{"formula": "adsorbate-free TiN(100) paired with non-crystalline SiO2 bearing 4.1 OH per square nanometre", "case": "initial uptake of bis(tert-butylimido)bis(dimethylamido)molybdenum after the inhibitor butylphosphonic acid (100 Pa; a layer with a one-molecule gap in each cell wherever it stays), precursor at 10 Pa", "xc": "transition-state theory on r2SCAN+rVV10 (no better than guessing on published processes)", "remark": "this method missed its lab check on sticking probabilities; first steps on ideal surfaces, not a film's selectivity; one patch of a glass that a learned potential made; the slab has a lower form; this approach missed its lab check on selectivity; uptake on SiO2 is rough; uptake on TiN(100) may be too low", "log10 of the uptake rate on TiN(100) over that on SiO2 (150 °C)": -47.9, "log10 of the uptake rate on TiN(100) over that on SiO2 (250 °C)": -38.6, "log10 of the uptake rate on TiN(100) over that on SiO2 (350 °C)": -32.3}